DFT results

| compound | symmetry | system | method | remark | result |
|---|---|---|---|---|---|
| Ca$_2$BiVO$_6$ | Cmc2$_1$ | T = 300 K | DFT (r2SCAN) | - | κ$_L$,a 1.7 W/mK; phonon thermal conductivity along b 0.98 W/mK; κ$_L$,c 2.5 W/mK |
| wadeite-type Rb$_2$TiSi$_3$O$_9$ | - | T = 300 K | DFT (r2SCAN) | - | lattice thermal conductivity along the a axis within a single 100 nm grain 1.9 W/mK; lattice thermal conductivity κ$_L$ of an individual 100 nm crystallite along the b axis 1.9 W/mK; phonon thermal conductivity in the c direction inside one 100 nm grain 2.8 W/mK |
| Ba$_2$Mg$_2$B$_2$TeO$_{10}$ | Cmce | - | DFT (r2SCAN) | - | percent change in lattice parameter a per 1% change in volume 0.51; Δb/b (%) per 1% ΔV/V 0.26; Δc/c (%) per 1% ΔV/V 0.23 |
| Sr2ZnTeO6 | C2/m | electrons | HSE06 + spin-orbit coupling | - | 600 K Seebeck coefficient when doped to 1e+18 carriers per cubic centimeter -447 uV/K; 600 K Seebeck coefficient when doped to 1e+19 carriers per cubic centimeter -253 uV/K; 600 K Seebeck coefficient when doped to 1e+20 carriers per cubic centimeter -93 uV/K |
| Ga$_2$TiO$_5$ | Cmcm | p-type carriers | r2SCAN + spin-orbit coupling | - | 900 K Seebeck coefficient when doped to 1e+18 carriers per cubic centimeter 804 uV/K; 900 K Seebeck coefficient when doped to 1e+19 carriers per cubic centimeter 606 uV/K; 900 K Seebeck coefficient when doped to 1e+20 carriers per cubic centimeter 409 uV/K; 900 K Seebeck coefficient when doped to 1e+21 carriers per cubic centimeter 219 uV/K |
| Ca$_2$PdNbO$_6$ | P2$_1$/m | - | DFT (r2SCAN) | - | single-axis rms displacement u$_{rms}$ (Ca, 298 K) 0.085 Å; single-axis rms displacement u$_{rms}$ (Pd, 298 K) 0.060 Å; single-axis rms displacement u$_{rms}$ (Nb, 298 K) 0.061 Å; single-axis rms displacement u$_{rms}$ (O, 298 K) 0.084 Å |
| In$_2$SnTe | I$\bar{4}$2d | - | r2SCAN+rVV10 | - | percent change in lattice parameter a per 1% change in volume 0.35; Δc/c (%) per 1% ΔV/V 0.31 |
| CaV$_3$O$_5$ | P2$_1$/m | - | r2SCAN+U | - | nearest-neighbour V–O distance 1.95 Å; nearest-neighbour Ca–O distance 2.28 Å |
| SrCo$_2$F$_6$ | P$\bar{3}$1m | T = 300 K | r2SCAN+U | - | median phonon mean free path for heat conduction 16 nm; median heat-carrier speed 2.5 km s⁻¹; median relaxation time of heat-carrying phonons 5.8 ps |
| potassium monophosphide | P2$_1$2$_1$2$_1$ | negative charge carriers (e⁻) | r2SCAN + spin-orbit coupling | - | 600 K Seebeck coefficient when doped to 1e+18 carriers per cubic centimeter -568 uV/K; 600 K Seebeck coefficient when doped to 1e+19 carriers per cubic centimeter -371 uV/K; 600 K Seebeck coefficient when doped to 1e+20 carriers per cubic centimeter -184 uV/K; 600 K Seebeck coefficient when doped to 1e+21 carriers per cubic centimeter -61 uV/K |
| AlTaO4 | C2/m | holes | r2SCAN + spin-orbit coupling | - | maximum PF/τ at 300 K 13 ×10¹⁰ W/(m K² s); maximum PF/τ at 600 K 24 ×10¹⁰ W/(m K² s); maximum PF/τ at 900 K 29 ×10¹⁰ W/(m K² s) |
| AgBiSeS | P6$_3$mc | - | r2SCAN+rVV10 | has imaginary modes; without LO-TO splitting | ω$_{max}$(Γ) 301 cm^-1 |
| monoclinic Cu$_2$SiS$_3$ | - | - | DFT (r2SCAN) | - | single-axis rms displacement u$_{rms}$ (Cu, 0 K) 0.052 Å; single-axis rms displacement u$_{rms}$ (Si, 0 K) 0.048 Å; single-axis rms displacement u$_{rms}$ (S, 0 K) 0.049 Å |
| K$_3$Ca$_2$UO$_6$ | C2/m | - | r2SCAN+U | - | single-axis rms displacement u$_{rms}$ (K, 298 K) 0.111 Å; single-axis rms displacement u$_{rms}$ (Ca, 298 K) 0.079 Å; single-axis rms displacement u$_{rms}$ (U, 298 K) 0.063 Å; single-axis rms displacement u$_{rms}$ (O, 298 K) 0.087 Å |
| MgCd2ZnTe4 | I-4 | - | r2SCAN+rVV10 and r2SCAN | - | frequency of the most intense Raman mode 57 cm^-1; percentage share of the strongest Raman line in the spectrum's area 35; scattering efficiency of the strongest Raman line 290 ×10⁻⁹ per cm per sr; sum of the scattering efficiencies of all Raman lines 830 ×10⁻⁹ per cm per sr; mean ε$_∞$ 6.80 |
| chalcopyrite silver aluminium selenide | - | negative charge carriers (e⁻) | r2SCAN + spin-orbit coupling | - | maximum PF/τ at 300 K 1.6 ×10¹⁰ W/(m K² s); maximum PF/τ at 600 K 4.5 ×10¹⁰ W/(m K² s); maximum PF/τ at 900 K 8.0 ×10¹⁰ W/(m K² s) |
| TmCuB$_5$O$_{10}$ | Ibam | - | DFT (r2SCAN) | - | square root of the a-axis mean-square displacement of B at 298 K 0.084 Å; u$_{rms}$(B) along b at 298 K 0.068 Å; root-mean-square displacement of boron along the c axis at 298 K 0.062 Å; square root of the a-axis mean-square displacement of O at 298 K 0.106 Å; u$_{rms}$(O) along b at 298 K 0.079 Å; root-mean-square displacement of oxygen along the c axis at 298 K 0.070 Å |
| SrMg$_2$N$_2$ | P$\bar{3}$m1 | negative charge carriers (e⁻) | HSE06 + spin-orbit coupling | - | 600 K Seebeck coefficient when doped to 1e+18 carriers per cubic centimeter -493 uV/K; 600 K Seebeck coefficient when doped to 1e+19 carriers per cubic centimeter -312 uV/K; 600 K Seebeck coefficient when doped to 1e+20 carriers per cubic centimeter -187 uV/K; 600 K Seebeck coefficient when doped to 1e+21 carriers per cubic centimeter -78 uV/K |
| Ca$_3$As$_2$P | P$\bar{6}$2m | T = 600 K | r2SCAN+rVV10 | - | κ$_L$,a 2.2 W/mK; phonon thermal conductivity along b 2.2 W/mK; κ$_L$,c 2.6 W/mK |
| Cu$_2$ZnSiTe$_3$S | Cm | - | DFT (r2SCAN) | - | elastic tensor component C$_{44}$ 40.2 GPa; elastic tensor component C$_{55}$ 41.4 GPa; elastic tensor component C$_{66}$ 19.5 GPa; elastic tensor component C$_{15}$ -0.8 GPa; elastic tensor component C$_{25}$ -0.1 GPa; elastic tensor component C$_{35}$ -1.0 GPa |
| Sr$_2$Mg$_2$As$_3$ | C2/m | p-type carriers | r2SCAN + spin-orbit coupling | The undoped crystal's own electrons and holes change the coefficient by 10 μV/K or more up to 10¹⁸ per cm³ at 600 K and up to 10¹⁹ at 900 K, and the second set's often at heavier doping and lower temperature too. Those values hang on the gap, and on giving electrons and holes the same relaxation time. r2SCAN usually makes a gap too narrow. HSE06 gives these bands a gap of 1.00 eV | maximum PF/τ at 300 K 7.0 ×10¹⁰ W/(m K² s); maximum PF/τ at 600 K 14 ×10¹⁰ W/(m K² s); maximum PF/τ at 900 K 18 ×10¹⁰ W/(m K² s) |
| Zn$_3$CrN$_4$ | Pmn2$_1$ | - | DFT (r2SCAN) | without LO-TO splitting | ω$_{max}$(Γ) 840 cm^-1 |
| SrCaMgAs$_2$ | Cmc2$_1$ | - | r2SCAN + spin-orbit coupling | - | undoped Seebeck coefficient α at 600 K (scattering rate ∝ DOS) -393 uV/K; undoped Seebeck coefficient α at 900 K (scattering rate ∝ DOS) -362 uV/K |
| diphosphorus trisulfide | Pmn2$_1$ | - | r2SCAN+rVV10 | - | constant-volume specific heat capacity at 298 K 0.668 J g⁻¹ K⁻¹ |